Calculated properties

| Crystal | Space group | Case | Method | Remark | Result |
|---|---|---|---|---|---|
| nitrogen dangling bond with two Ga neighbours and one Al neighbour plus an added H atom, near the interface of Si₃N₄ grown on the polar faces of Al₀.₂₅Ga₀.₇₅N | - | d = 1.0 Å into Al₀.₂₅Ga₀.₇₅N, interface 2: N-polar Al₀.₂₅Ga₀.₇₅N(000-1)/Si₃N₄ | HSE06 | one site in one model; the defect moves or rebonds away from this site; a lower structure may be missing; not checked against measurements | H binding energy, interstitial reference 5.8 Å into the Al₀.₂₅Ga₀.₇₅N (positive = bound), EF at the Al₀.₂₅Ga₀.₇₅N midgap 1.28 eV; binding energy (positive if bound) relative to interstitial H 5.8 Å into the Al₀.₂₅Ga₀.₇₅N, Fermi level at the CBM of Al₀.₂₅Ga₀.₇₅N 0.35 eV |
| amorphous GeSe2 | - | reaction Ge-Se + HBr → Ge-Br + H-Se of one molecule with one Ge-Se bond, at one 2.5 Å bond picked for a low transition state, with the attacked Ge bonded to 3 Se, and the leaving Se to 2 Ge at an angle of 93° to the bond | r²SCAN on r²SCAN+rVV10 geometries | not checked against measurements; a learned potential made the glass | ΔE(free molecule + empty glass → pre-reaction complex) -0.15 eV |
| the gas-phase abstraction Sn(CH3)4 + OH → Sn(CH2)(CH3)3 + H2O | - | - | transition-state theory with Eckart tunneling on ωB97M-V//ωB97X-D3(BJ) | - | log10 of the ratio of reaction rate to collision rate at 100 °C in the high-pressure limit -2.9; log10 of the ratio of reaction rate to collision rate at 200 °C in the high-pressure limit -2.9; log10 of the ratio of reaction rate to collision rate at 300 °C in the high-pressure limit -2.8; log10 of the ratio of reaction rate to collision rate at 400 °C in the high-pressure limit -2.8 |
| a-In-Ga-O (cation ratio In:Ga = 1:5) | - | O atom (bonded to 1 In and 2 Ga; 3.10 Å from the defect) at interstitial H (charge +1; as a hydroxyl; nearest metals Ga at 2.4 Å, In at 2.6 Å, Ga at 2.7 Å, Ga at 2.9 Å and Ga at 3.0 Å) | r²SCAN | such values missed their lab check; a learned potential made the glass | C_Q(¹⁷O) 5.82 MHz; EFG asymmetry parameter η 0.09 |
| MoSi₂ | #139 | Cr diffusion via vacancies, on the Mo sublattice, in a pair with one Mo vacancy | r²SCAN | - | q_Bader(Cr) at the transition state 0.42 e; local magnetic moment on Cr in the transition state 0.04 Bohr magnetons; transition-state relaxation volume 3.1 Å³; shortest Cr–Si separation in the transition-state geometry 2.46 Å; shortest Cr–Mo separation in the transition-state geometry 3.12 Å |
| CuAl2 | I4/mcm | randomly placed S atoms on Al sites, 2.9 per 100 lattice sites, or 4% of the Al sites | GGA-PBEsol | many defects may have changed form on relaxing | shortest S–S distance 3.25 Å; closest S···Cu contact 2.31 Å; closest S···Al contact 2.35 Å; shortest Cu–Cu distance 2.38 Å; closest Cu···Al contact 2.40 Å; shortest Al–Al distance 2.62 Å |
| BAs (space group F-43m) doped with C to 2.3×10²¹ cm⁻³ (6.25% substitution of B) | - | periodic dopants in charge state q = 0, undoped lattice parameters from r2SCAN, w/o SOC | LAK on r²SCAN geometries | not checked against measurements | shift with doping of the lowest-lying state of the split conduction band minimum (CBM) -0.233 eV; spectral weight of the lowest CBM-derived level 84 %; ΔE of the second-lowest split CBM level (doped minus undoped) 0.616 eV; spectral weight of the second-lowest level of the split conduction band edge 14 % |
| amorphous In-Ga oxide (In:Ga = 1:2) | - | Ga atom (bonded to 5 O; 3.81 Å from the defect) at an O vacancy holding two H (charge +2; as one H on metal and a hydroxyl; the missing O was bonded to 2 In and 1 Ga; nearest metals Ga at 1.9 Å, In at 2.7 Å, Ga at 3.0 Å, Ga at 3.2 Å and In at 3.4 Å) | LAK on r²SCAN geometries | such values missed their lab check; a learned potential made the glass | ⁷¹Ga NMR quadrupolar coupling parameter C_Q 16.3 MHz |